Calculated properties

At the DFT-r2SCAN level, CuCoP2O7 (space group C2) (at 8 GPa) shows a net magnetic moment of 0.36 μB/atom. As measured, SrS (Fm-3m) at ambient pressure has a density of 3.643 g/cm³. At the DFT-HSE06 level, strontium monosulfide (SrS) (space group Pm-3m, #221) (P = 3 GPa) shows a lattice constant a of 3.586 Å, a density of 4.309 g/cm³, a mean distance to the nearest neighbour of 3.106 Å, a shortest distance from Sr to its first shell of neighbours of 3.106 Å, a longest distance from Sr to its first shell of neighbours of 3.106 Å and a change in volume of -4.757 %. According to DFT-PBEsol, CaCuAsF (space group P4/nmm, #129) has a bulk modulus of 74 GPa. At the DFT-PBEsol level, CHN5Te3 (space group Cc) shows a density of states within about 0.4 eV of the Fermi level of 0.220 states/eV per atom. At the BEEF-vdW level, TaTiNb5Pd (space group Immm, #71) (uniaxially strained by -2.4% along [100]) shows a calculated band gap of 0.00 eV. At the HSE03 level, HgPbSSe (space group P2/m) shows a calculated band gap of 1.51 eV. According to DFT-PBEsol, MnCu5Al (space group P4/mmm, #123) (remark: not the ground state) has a volume of 13.2 Å³/atom. According to DFT (LDA), MgHgTe2 (space group C2/c, #15) has a hole mass (harmonic mean over directions) of 0.359 m_e.